Calculated properties

We ran r²SCAN on orthorhombic BiNbO12Pb4Sc2 (space group Pmm2, orthorhombic) and found that its mean distance from Bi to its 4 nearest neighbours is 2.050 Å.